CdTi₄C₂P [P6̄m2, no. 187] (on the lattice of Ti4InC2P) was studied in DFT (PBEsol), where its resistivity from phonons at 300 K (in the basal plane) equals 21.16 μΩ cm, its resistivity from phonons at 300 K (along c) equals 124.7 μΩ cm, its electron-phonon coupling constant λ equals 0.422 and its electrons' mean free path at 300 K equals 4.444 nm. PtAuNi₂Si₂ (platinum gold nickel silicide) [P3m1, no. 156] was studied in r2SCAN meta-GGA, where its resistivity from phonons at 300 K (in the basal plane) equals 13.58 μΩ cm, its resistivity from phonons at 300 K (along c) equals 28.30 μΩ cm, its electron-phonon coupling constant λ equals 0.446 and its electrons' mean free path at 300 K equals 8.464 nm. Within DFT (PBEsol), Ti₆Si₂P [P6̄2m, no. 189] (on the lattice of Ti6Ga2P) is found to have a resistivity from phonons at 300 K (in the basal plane) of 70.67 μΩ cm, a resistivity from phonons at 300 K (along c) of 16.55 μΩ cm, an electron-phonon coupling constant λ of 0.176 and an electrons' mean free path at 300 K of 8.431 nm. Within r2SCAN meta-GGA, the Hf-Ag-Ga compound Hf₄AgGa [I422, no. 97] is found to have a resistivity from phonons at 300 K (in the basal plane) of 198.4 μΩ cm, a resistivity from phonons at 300 K (along c) of 67.12 μΩ cm, an electron-phonon coupling constant λ of 0.823 and an electrons' mean free path at 300 K of 1.736 nm. Within r2SCAN meta-GGA, TiNiGe [P4/nmm] (remark: doubtful) is found to have a resistivity from phonons at 300 K (in the basal plane) of 40.07 μΩ cm, a resistivity from phonons at 300 K (along c) of 50.62 μΩ cm, an electron-phonon coupling constant λ of 0.145 and an electrons' mean free path at 300 K of 8.765 nm. the Sc-Zr-Ru-Cu compound ScZrRuCu [P4mm, no. 99] was studied in r2SCAN meta-GGA, where its resistivity from phonons at 300 K (in the basal plane) equals 33.20 μΩ cm, its resistivity from phonons at 300 K (along c) equals 22.83 μΩ cm, its electron-phonon coupling constant λ equals 0.640 and its electrons' mean free path at 300 K equals 4.702 nm. Within r2SCAN meta-GGA, W2IrNi [P4/mmm] is found to have a resistivity from phonons at 300 K (in the basal plane) of 10.46 μΩ cm, a resistivity from phonons at 300 K (along c) of 20.28 μΩ cm, an electron-phonon coupling constant λ of 0.334 and an electrons' mean free path at 300 K of 10.39 nm. Hf3ZrC2N2 [P4/mmm] was studied in DFT (PBEsol), where its resistivity from phonons at 300 K (in the basal plane) equals 12.68 μΩ cm, its resistivity from phonons at 300 K (along c) equals 15.95 μΩ cm, its electron-phonon coupling constant λ equals 0.431 and its electrons' mean free path at 300 K equals 9.557 nm. TaNbVN₃ (tantalum niobium vanadium nitride) [P3, no. 143] was studied in r2SCAN meta-GGA, where its resistivity from phonons at 300 K (in the basal plane) equals 22.24 μΩ cm, its resistivity from phonons at 300 K (along c) equals 27.65 μΩ cm, its electron-phonon coupling constant λ equals 0.148 and its electrons' mean free path at 300 K equals 17.86 nm. the Ca-Al-Zn compound Ca₃Al₄Zn₂ [P6̄2m, no. 189] (on the lattice of Ca3Al4Sn2) was studied in r2SCAN meta-GGA, where its resistivity from phonons at 300 K (in the basal plane) equals 40.78 μΩ cm, its resistivity from phonons at 300 K (along c) equals 17.74 μΩ cm, its electron-phonon coupling constant λ equals 0.433 and its electrons' mean free path at 300 K equals 6.677 nm. Within r2SCAN meta-GGA, the Pt-Ag-In compound PtAg₂In [I4̄m2, no. 119] is found to have a resistivity from phonons at 300 K (in the basal plane) of 6.428 μΩ cm, a resistivity from phonons at 300 K (along c) of 5.095 μΩ cm, an electron-phonon coupling constant λ of 0.307 and an electrons' mean free path at 300 K of 16.26 nm. the Li-In compound Li₅In₄ [P3̄m1, no. 164] was studied in DFT (PBEsol), where its resistivity from phonons at 300 K (in the basal plane) equals 13.09 μΩ cm, its resistivity from phonons at 300 K (along c) equals 13.41 μΩ cm, its electron-phonon coupling constant λ equals 0.254 and its electrons' mean free path at 300 K equals 18.24 nm. NbPd6Ga [P4/mmm] (on the lattice of NbNi6Ga) was studied in DFT (PBEsol), where its resistivity from phonons at 300 K (in the basal plane) equals 11.83 μΩ cm, its resistivity from phonons at 300 K (along c) equals 11.05 μΩ cm, its electron-phonon coupling constant λ equals 0.078 and its electrons' mean free path at 300 K equals 34.12 nm. Within r2SCAN meta-GGA, the Pt-Al compound Pt₅Al [P4/mmm, no. 123] is found to have a resistivity from phonons at 300 K (in the basal plane) of 14.40 μΩ cm, a resistivity from phonons at 300 K (along c) of 26.64 μΩ cm, an electron-phonon coupling constant λ of 0.621 and an electrons' mean free path at 300 K of 5.642 nm. Within r2SCAN meta-GGA, the Ba-Cu-Ag compound Ba₂CuAg [R3m, no. 160] is found to have a resistivity from phonons at 300 K (in the basal plane) of 29.47 μΩ cm, a resistivity from phonons at 300 K (along c) of 29.29 μΩ cm, an electron-phonon coupling constant λ of 0.160 and an electrons' mean free path at 300 K of 13.04 nm. the Zr-V-W compound ZrV₅W₂ [I4/mmm, no. 139] was studied in r2SCAN meta-GGA, where its resistivity from phonons at 300 K (in the basal plane) equals 30.08 μΩ cm, its resistivity from phonons at 300 K (along c) equals 30.16 μΩ cm, its electron-phonon coupling constant λ equals 1.456 and its electrons' mean free path at 300 K equals 1.849 nm. Within r2SCAN meta-GGA, Au2In3Sb [R3m] is found to have a resistivity from phonons at 300 K (in the basal plane) of 19.97 μΩ cm, a resistivity from phonons at 300 K (along c) of 19.25 μΩ cm, an electron-phonon coupling constant λ of 0.586 and an electrons' mean free path at 300 K of 7.697 nm. Hf₃TiC₄ (hafnium titanium carbide) [P4/mmm, no. 123] was studied in r2SCAN meta-GGA, where its resistivity from phonons at 300 K (in the basal plane) equals 20.51 μΩ cm, its resistivity from phonons at 300 K (along c) equals 16.93 μΩ cm, its electron-phonon coupling constant λ equals 0.228 and its electrons' mean free path at 300 K equals 17.80 nm. Within DFT (PBEsol), Al₃C (aluminum carbide) [R3̄m, no. 166] is found to have a resistivity from phonons at 300 K (in the basal plane) of 7.909 μΩ cm, a resistivity from phonons at 300 K (along c) of 15.31 μΩ cm, an electron-phonon coupling constant λ of 0.446 and an electrons' mean free path at 300 K of 12.97 nm. Within r2SCAN meta-GGA, Sc3N [R-3c] (remark: doubtful) is found to have a resistivity from phonons at 300 K (in the basal plane) of 146.3 μΩ cm, a resistivity from phonons at 300 K (along c) of 58.49 μΩ cm, an electron-phonon coupling constant λ of 0.343 and an electrons' mean free path at 300 K of 2.315 nm. the Pd-Zn-Cu compound Pd₅Zn₂Cu [I4/mmm, no. 139] (on the lattice of Pd5Au2Cu) was studied in DFT (PBEsol), where its resistivity from phonons at 300 K (in the basal plane) equals 12.67 μΩ cm, its resistivity from phonons at 300 K (along c) equals 15.08 μΩ cm, its electron-phonon coupling constant λ equals 0.312 and its electrons' mean free path at 300 K equals 8.077 nm. Within r2SCAN meta-GGA, the Ni-In-Al compound Ni₃InAl₂ [P4/mmm, no. 123] is found to have a resistivity from phonons at 300 K (in the basal plane) of 6.028 μΩ cm, a resistivity from phonons at 300 K (along c) of 7.688 μΩ cm, an electron-phonon coupling constant λ of 0.247 and an electrons' mean free path at 300 K of 18.19 nm. Within DFT (PBEsol), the Ti-Pd compound TiPd₄ [I4/m, no. 87] (on the lattice of TiCu4) is found to have a resistivity from phonons at 300 K (in the basal plane) of 34.10 μΩ cm, a resistivity from phonons at 300 K (along c) of 33.29 μΩ cm, an electron-phonon coupling constant λ of 0.291 and an electrons' mean free path at 300 K of 4.856 nm. Within DFT (PBEsol), the Mg-Sn-Al compound Mg₆SnAl [P4/mmm, no. 123] (on the lattice of Mg6GaAl) is found to have a resistivity from phonons at 300 K (in the basal plane) of 6.412 μΩ cm, a resistivity from phonons at 300 K (along c) of 7.080 μΩ cm, an electron-phonon coupling constant λ of 0.333 and an electrons' mean free path at 300 K of 15.85 nm. the Ru-Cu-Ni compound Ru₂CuNi [P4mm, no. 99] (on the lattice of Ru2PtNi) was studied in DFT (PBEsol), where its resistivity from phonons at 300 K (in the basal plane) equals 14.82 μΩ cm, its resistivity from phonons at 300 K (along c) equals 22.38 μΩ cm, its electron-phonon coupling constant λ equals 0.452 and its electrons' mean free path at 300 K equals 4.415 nm. Within DFT (PBEsol), ZrV₂N (zirconium vanadium nitride) [P4/nmm, no. 129] (on the lattice of ZrTa2N) (remark: doubtful) is found to have a resistivity from phonons at 300 K (in the basal plane) of 116.8 μΩ cm, a resistivity from phonons at 300 K (along c) of 167.7 μΩ cm, an electron-phonon coupling constant λ of 1.135 and an electrons' mean free path at 300 K of 1.134 nm. Within DFT (PBEsol), TiTaInC [P63mc] (on the lattice of TiVInC) is found to have a resistivity from phonons at 300 K (in the basal plane) of 17.07 μΩ cm, a resistivity from phonons at 300 K (along c) of 16.53 μΩ cm, an electron-phonon coupling constant λ of 0.203 and an electrons' mean free path at 300 K of 15.99 nm. Pd₂CaGeSi [I4mm, no. 107] was studied in r2SCAN meta-GGA, where its resistivity from phonons at 300 K (in the basal plane) equals 23.66 μΩ cm, its resistivity from phonons at 300 K (along c) equals 16.50 μΩ cm, its electron-phonon coupling constant λ equals 0.498 and its electrons' mean free path at 300 K equals 6.006 nm. Ni₂Ga₂Ge (nickel gallium germanide) [P3̄m1, no. 164] was studied in r2SCAN meta-GGA, where its resistivity from phonons at 300 K (in the basal plane) equals 11.23 μΩ cm, its resistivity from phonons at 300 K (along c) equals 22.63 μΩ cm, its electron-phonon coupling constant λ equals 0.296 and its electrons' mean free path at 300 K equals 11.09 nm. Ti3ZrC2As2 [P3m1] was studied in r2SCAN meta-GGA, where its resistivity from phonons at 300 K (in the basal plane) equals 55.36 μΩ cm, its resistivity from phonons at 300 K (along c) equals 69.78 μΩ cm, its electron-phonon coupling constant λ equals 0.825 and its electrons' mean free path at 300 K equals 2.395 nm. Within r2SCAN meta-GGA, the Mo-Rh-Sn compound MoRh₆Sn [P4/mmm, no. 123] (on the lattice of MoRh6Ga) is found to have a resistivity from phonons at 300 K (in the basal plane) of 12.67 μΩ cm, a resistivity from phonons at 300 K (along c) of 15.70 μΩ cm, an electron-phonon coupling constant λ of 0.320 and an electrons' mean free path at 300 K of 7.743 nm. Within r2SCAN meta-GGA, the Ca-Mg-Ag compound CaMgAg [I4mm, no. 107] is found to have a resistivity from phonons at 300 K (in the basal plane) of 13.44 μΩ cm, a resistivity from phonons at 300 K (along c) of 17.21 μΩ cm, an electron-phonon coupling constant λ of 0.307 and an electrons' mean free path at 300 K of 11.60 nm.